DFT results

amorphous oxide of In and Ga in the atomic ratio 1:5, O atom (bonded to 3 Ga; 3.03 Å from the defect) at interstitial H (charge -1; as a hydroxyl; nearest metals Ga at 2.6 Å, Ga at 2.6 Å, Ga at 2.7 Å, Ga at 2.8 Å and Ga at 2.8 Å) / HSE06 on r2SCAN geometries (remark: such values missed their lab check; a learned potential made the glass; metals trap two of the electrons, and in HSE06 such forms are almost never as stable as charge +1; includes a lasting rearrangement of the glass; the sign means little, as η is near 1) / quadrupole coupling C_Q of ¹⁷O -5.24 MHz
cubic Ta (Im3̄m), freestanding [111]-oriented nanowire, 0.49 nm in diameter,, 3 atoms per repeat, 300 K, current along the wire / PBEsol + non-self-consistent spin-orbit coupling on rescaled r2SCAN geometries (remark: not checked against measurements; functionals differ widely on its moments; run without spin, though it may be magnetic) / ballistic conductance 3.29 G₀ / ballistic conductance per cross-sectional area 1.36 ×10¹⁵ S/m² / ratio to the bulk's ballistic conductance per area 0.752 / ratio to the bulk's conductivity (at the same constant relaxation time) 0.717
tetragonal (P42/nmc) phase of ZrO₂ doped with Gd on 6.25% of cation sites, with 1.56% of the O sites vacant for charge compensation, clamped to the polar phase's (001) plane at +2% biaxial strain, in its own lowest orientation, one quasi-random Zr30Gd2O63 cell / DFT-r2SCAN (remark: the same calculation in r2SCAN+rVV10 missed its lab check; the tetragonal cell is distorted, and is tetragonal only on average; functionals disagree widely) / mean static permittivity (at fixed strain) 32.3 / static permittivity normal to the film (at fixed strain, with its fourfold axis in the film's plane) 32.6 / lowest principal static permittivity (at fixed strain) 18.6 / middle principal static permittivity (at fixed strain) 31.6 / highest principal static permittivity (at fixed strain) 46.7
free-standing (011) slab of polar orthorhombic (Pca21) ZrO₂ with 8 cation layers, polar axis c, with 3 HF taken up on each face per 38 Å² cell / r2SCAN+rVV10 (remark: not checked against measurements; sensitive to the arrangement of H; the k-mesh can miss a band edge) / electron affinity (from the bulk band edge, polarization's positive face) 2.58 eV / electron affinity (from the bulk band edge, polarization's negative face) 3.94 eV